First-principles data

When SnCl₄/hydroxylated α-Al₂O₃(0001), bridging OH density 15.3 nm⁻² (molecularly adsorbed at 0.73 per nm²) is calculated with RPBE-D3//r2SCAN+rVV10 (remark: not checked against measurements; a bond of the surface opens), the adsorption energy E_ads (negative = exothermic) is -0.94 eV.
When an ordered monolayer of the phosphonic acid C4H11O3P (R-PO(OH)2 → RPO3H* + ½ H2, R = butyl) on adsorbate-free Cu(111) surface is calculated with BEEF-vdW on rev-vdW-DF2 geometries (remark: this kind of calculation missed its lab check), the optimal packing density among 3.64, 4.55 and 5.21 (lowest energy per molecule) is 4.55 molecules/nm².
We ran r2SCAN + T-matrix and Boltzmann transport on Cr on the Ga site in rhombohedral ZnInGaO₄ (R3m, rhombohedral) (ordered cell, q = +1, 2 unpaired spins, no phonon-electron scattering, isotropic average) (remark: this method missed its lab check on dopants that give free carriers; the defect's scattering is probably a little low; leaves out scattering by the defect's spin or reorientation; the real, disordered material conducts heat much less well) and found that its κ_lat(300 K) at a defect concentration of 1×10¹⁷ cm⁻³ is 24.8 W/mK, its kL (300 K, defect conc. 1e18 cm⁻³) is 24.8 W/mK, its κph (T = 300 K, n_def = 1 × 10¹⁹ cm⁻³) is 24.7 W/mK, its κL at 300 K with 1 × 10²⁰ defects/cm³ is 23.9 W/mK and its κph (T = 300 K, n_def = 1 × 10²¹ cm⁻³) is 19.5 W/mK.
We ran r2SCAN with HSE06 band edges on interstitial Ni in monoclinic ZrO2 (P21/c) (remark: a lower state may be missing; a further charge may be stable) and found that its highest stable defect charge state is 3 e and its lowest stable charge state is 0.00 e.
When the reaction SiH3Cl* → SiH2Cl* + H* on Si-terminated Mo3Si(110) is calculated with optB88-vdW//rev-vdW-DF2 (remark: not checked against measurements), the reaction energy for separately adsorbed reactants and products is 0.27 eV.
When Ga-doped polar orthorhombic ZrO₂ (Pca2₁) with Ga on 6.25% of cation sites and charge-compensating vacancies on 1.56% of O sites (coherently strained (001) film, 0% biaxial, disorder represented by one Zr₃₀Ga₂O₆₃ quasirandom cell, single ferroelectric domain, 1-axis long, 3-axis parallel to the fluorite-referenced polarization) is calculated with r²SCAN (remark: not checked against measurements), the elastic modulus C11 is 302 GPa, the elastic modulus C22 is 375 GPa, the elastic modulus C33 is 387 GPa, the elastic modulus C23 is 129 GPa, the elastic modulus C13 is 94 GPa and the elastic modulus C12 is 118 GPa.
We ran HSE on Co adsorbed on free-standing single-layer 2H-MoTe₂ (remark: the same atoms are lower as another defect; such values missed their lab check) and found that its (1+/0) CTL above the VBM is 0.85 eV, its (1+/0) CTL below the CBM is 0.72 eV and its (+1/0) charge transition level relative to the vacuum level is -4.36 eV.
We ran collision theory for hard spheres 5 Å across on the metathesis reaction NbCl₅ + Zn(C₂H₅)₂ → Nb(C₂H₅)Cl₄ + Zn(C₂H₅)Cl in the gas phase (remark: not checked against measurements; no saddle was found, and the real rate may be far lower) and found that its common logarithm of an upper bound on the second-order rate coefficient in cm³ molecule⁻¹ s⁻¹ at 100 °C in the infinite-pressure limit is -9.6, its common logarithm of an upper bound on the second-order rate coefficient in cm³ molecule⁻¹ s⁻¹ at 200 °C in the infinite-pressure limit is -9.6, its common logarithm of an upper bound on the second-order rate coefficient in cm³ molecule⁻¹ s⁻¹ at 300 °C in the infinite-pressure limit is -9.5 and its common logarithm of an upper bound on the second-order rate coefficient in cm³ molecule⁻¹ s⁻¹ at 400 °C in the infinite-pressure limit is -9.5.
When the Cl-doped (10-11)[1-210] symmetric tilt GB in hcp Ru (most favorable segregation site, 1 solute per 0.66 nm²) is calculated with r²SCAN, the shortest Cl–Ru interatomic distance involving the solute is 2.31 Å, the Bader charge on the Cl solute atom is -0.52 e and the V_Voronoi of the Cl solute is 13.6 Å3.
We ran transition-state theory on optB88-vdW//r2SCAN+rVV10 on tetrakis(dimethylamido)hafnium adsorbed on a full inhibitor layer of benzotriazole (bound by benzotriazole → C6H5N3*; 2.0 per nm²), less one molecule per cell, on W(110) (clean surface) (cell footprint 1.48 nm², gas pressure set to 10 Pa) (remark: not checked against measurements; with estimated vibrations) and found that its log10 of the equilibrium fractional coverage by the intact molecule at 250 °C, ignoring reactions is -1.3.
When a doubly H-occupied O vacancy in amorphous indium gallium oxide (In/Ga = 3/1) is calculated with HSE06 (relaxed in HSE06) (remark: a learned potential made the glass; not checked against measurements; the RPA puts such levels lower in energy), the SD of the (+2/0) CTL over sites is 0.15 eV and the std. dev. of ε(+2/0) across sites, each charge state taken after any hop to lower energy is 0.14 eV.
When gaseous OF2⁺ (doublet, cation of: oxygen difluoride) is calculated with ωB97X-D3(BJ), the vibrational zero-point energy is 0.178 eV.